Simulation summary

Compound & Space group & Case & Theory & Remark & Result \\
\hline
Mg2InCr3S8 & R-3m & Cu substituting for Mg, 1 in 4 & PBEsol+DMFT & not the ground state & largest lasting moment of a d shell in the paramagnet 3.130 μB; largest instantaneous moment of a d shell 3.337 μB \\
V & Pm-3n & (001) surface, 11.2 Å film & PBEsol+DMFT & - & largest lasting moment of a d shell in the paramagnet 1.232 μB; largest instantaneous moment of a d shell 2.347 μB; mass enhancement of the quasiparticles 1.566 \\
MgRh$_{2}$Al & Fm$\bar{3}$m & - & PBEsol+DMFT & - & largest lasting moment of a d shell in the paramagnet 0.028 μB; largest instantaneous moment of a d shell 1.069 μB \\
RbMnSe$_{2}$ & I$\bar{4}$m2 & (100) surface, film 3.9 angstroms in thickness & PBEsol+DMFT & - & largest lasting moment of a d shell in the paramagnet 3.896 μB; largest instantaneous moment of a d shell 4.019 μB \\